First-principles data

At the r²SCAN level, Sc$_{2}$GeSe$_{2}$ in No. 129 shows a D$_{calc}$ of 5.12 g/cc, an energy above the convex hull of competing phases of 52 meV atom⁻¹, an E$_{coh}$ per atom of 4.92 eV/atom and a total density of states (TDOS) at E$_{F}$ of 0.30 per eV per atom.
At the r2SCAN+rVV10 level, Ga$_{2}$SiTe in No. 122 shows a D$_{calc}$ of 4.81 g/cc and an E$_{coh}$ per atom of 3.53 eV/atom.
According to r²SCAN, Ti$_{2}$NbB$_{6}$ in No. 191 has a D$_{calc}$ of 5.34 g/cc, an energy above the convex hull of competing phases of -5 meV atom⁻¹, an E$_{coh}$ per atom of 6.89 eV/atom and a total density of states (TDOS) at E$_{F}$ of 0.22 per eV per atom.
According to r²SCAN, Y$_{4}$Mg$_{3}$In$_{14}$Sn$_{3}$N$_{24}$ in No. 8 has a D$_{calc}$ of 6.25 g/cc, an energy above the convex hull of competing phases of 46 meV atom⁻¹ and an E$_{coh}$ per atom of 4.21 eV/atom.
According to r²SCAN, CdAl$_{4}$As$_{4}$S in No. 160 has a D$_{calc}$ of 3.94 g/cc, an energy above the convex hull of competing phases of -11 meV atom⁻¹ and an E$_{coh}$ per atom of 3.66 eV/atom.
At the r²SCAN level, ScWC$_{2}$ in No. 194 shows a D$_{calc}$ of 9.49 g/cc, an energy above the convex hull of competing phases of 20 meV atom⁻¹, an E$_{coh}$ per atom of 7.26 eV/atom and a total density of states (TDOS) at E$_{F}$ of 0.74 per eV per atom.
At the r2SCAN+rVV10 level, K2SrHgSb2 in Pmc21 shows a D$_{calc}$ of 5.12 g/cc, an energy above the convex hull of competing phases of -5 meV atom⁻¹ and an E$_{coh}$ per atom of 2.42 eV/atom.
At the GGA-PBEsol level, ScCoGa$_{2}$Al$_{11}$ in No. 99 shows a D$_{calc}$ of 3.73 g/cc, an energy above the convex hull of competing phases of 48 meV atom⁻¹ and a total density of states (TDOS) at E$_{F}$ of 0.30 per eV per atom.
According to r²SCAN, rock-salt HgS in Fm-3m has a D$_{calc}$ of 9.20 g/cc, an E$_{coh}$ per atom of 1.77 eV/atom and a total density of states (TDOS) at E$_{F}$ of 0.51 per eV per atom. Experimentally, HgS (cinnabar (α, hexagonal), P3121) has a density of 8.18 g/cm³. Experimentally, HgS (phase not stated) has a cohesive energy of 398.3 kJ/mol (enthalpy of atomisation at 298 K).
According to r²SCAN, TiNbB4 in P6/mmm has a D$_{calc}$ of 5.75 g/cc, an energy above the convex hull of competing phases of -4 meV atom⁻¹, an E$_{coh}$ per atom of 6.93 eV/atom and a total density of states (TDOS) at E$_{F}$ of 0.23 per eV per atom.
At the r2SCAN+rVV10 level, PbAl$_{9}$P$_{9}$Te$_{2}$S$_{36}$ in No. 1 shows a D$_{calc}$ of 2.48 g/cc, an energy above the convex hull of competing phases of 36 meV atom⁻¹ and an E$_{coh}$ per atom of 3.87 eV/atom.
At the r²SCAN level, MgMnPt in No. 129 shows a D$_{calc}$ of 9.46 g/cc, an energy above the convex hull of competing phases of 83 meV atom⁻¹, an E$_{coh}$ per atom of 4.13 eV/atom and a total density of states (TDOS) at E$_{F}$ of 0.34 per eV per atom.
At the r²SCAN level, MgCu$_{3}$ in No. 221 shows a D$_{calc}$ of 6.90 g/cc, an energy above the convex hull of competing phases of 71 meV atom⁻¹, an E$_{coh}$ per atom of 3.37 eV/atom and a total density of states (TDOS) at E$_{F}$ of 0.30 per eV per atom.
According to r2SCAN+rVV10, Mg$_{4}$GeTe$_{5}$ in No. 166 has a D$_{calc}$ of 5.10 g/cc, an energy above the convex hull of competing phases of 50 meV atom⁻¹ and an E$_{coh}$ per atom of 3.17 eV/atom.
At the r²SCAN level, antifluorite Be$_{2}$B shows a D$_{calc}$ of 2.00 g/cc, an energy above the convex hull of competing phases of 106 meV atom⁻¹, an E$_{coh}$ per atom of 4.54 eV/atom and a total density of states (TDOS) at E$_{F}$ of 0.24 per eV per atom. Experiment gives Be2B (Fm-3m) a density of 1.89 g/cm³ (theoretical density).
According to r2SCAN+rVV10, ZnGaAl2 in R3m has a D$_{calc}$ of 4.95 g/cc, an energy above the convex hull of competing phases of 41 meV atom⁻¹, an E$_{coh}$ per atom of 3.01 eV/atom and a total density of states (TDOS) at E$_{F}$ of 0.35 per eV per atom.